DFT results

V₃Cu₂AgSr₂O₁₂ in Fddd, no. 70 by r2SCAN+U (remark: the magnetic order is undecided) => net magnetic moment 0.00 μB/atom
Fe₃Mn₂Ge₃ in Cmcm, no. 63 by r²SCAN (remark: the magnetic order is undecided) => net magnetic moment 1.64 μB/atom
RuTc₃Y₂ in P6₃/mmc, no. 194 by r²SCAN => net magnetic moment 0.00 μB/atom
pyrite-type silicon dioxide by r2SCAN0 => net magnetic moment 0.00 μB/atom
Nb₃TiAg₈Sr₃O₁₃ in P1̄, no. 2 by r2SCAN+rVV10 => net magnetic moment 0.00 μB/atom
Li₂SiO₃ (lithium metasilicate) in Cmc2₁, no. 36 by r²SCAN => net magnetic moment 0.00 μB/atom
TaSc₃N₄ in Cmmm, no. 65 by r²SCAN => net magnetic moment 0.00 μB/atom
Pd5BH4 in I4/m by r²SCAN => net magnetic moment 0.00 μB/atom
BaO2 in Pnnm by r²SCAN => net magnetic moment 0.00 μB/atom
Al₃NaO₆H₂ in R3̄m, no. 166 by r²SCAN => net magnetic moment 0.00 μB/atom
2H-NbLiSe₂ by HSE06 => net magnetic moment 0.00 μB/atom
MoTiLi₂O₆ in R3, no. 146 by r2SCANh => net magnetic moment 0.00 μB/atom
Pt₂SrAs₂ in P2₁/c, no. 14 by HSE06 => net magnetic moment 0.00 μB/atom
PdMnO₄ in P2/m, no. 10 by r2SCAN+U => net magnetic moment 0.00 μB/atom
K₂WO₆Te in P2₁3, no. 198 by HSE06 => net magnetic moment 0.00 μB/atom
GaSO₃Cl₂F in P1̄, no. 2 by r2SCAN0 => net magnetic moment 0.00 μB/atom
inverse spinel nickel gallate in Imma, no. 74 by r2SCAN+U => net magnetic moment 0.00 μB/atom
SnScLi in F4̄3m, no. 216 by HSE06 => net magnetic moment 0.00 μB/atom
Rb₃AsTe₃ in C2/c, no. 15 by r2SCAN+rVV10 => net magnetic moment 0.00 μB/atom
Ge₂TeSe in R3m, no. 160 by r2SCAN+rVV10 => net magnetic moment 0.00 μB/atom
Li₂NaK₃P₁₈ in P1, no. 1 by HSE06 => net magnetic moment 0.00 μB/atom
jadeite (AlNaSi₂O₆) in C2/c, no. 15 by r²SCAN => net magnetic moment 0.00 μB/atom
ZrScB₂N in R3m, no. 160 by r²SCAN => net magnetic moment 0.00 μB/atom
W₂FeO₆ in Immm, no. 71 by r²SCAN => net magnetic moment 0.00 μB/atom